Compound; Symmetry; Functional; Result
MoOF; C2/m, #12; r2SCAN+U+rVV10; "magnitude of the O quadrupole coupling constant 2.93 MHz; highest O NQR frequency 0.868 MHz; electric field gradient V_zz at F -5.15 ×10²¹ V/m²; asymmetry parameter η of the F EFG tensor 0.38"
BaInNpO6; P-31c, #163; r2SCAN meta-GGA; "magnitude of the In quadrupole coupling constant 63.8 MHz; highest In NQR frequency 10.6 MHz; electric field gradient V_zz at Np 2.17 ×10²¹ V/m²; asymmetry parameter η of the Np EFG tensor 0.00; electric field gradient V_zz at O 2.86 ×10²¹ V/m²; asymmetry parameter η of the O EFG tensor 0.87"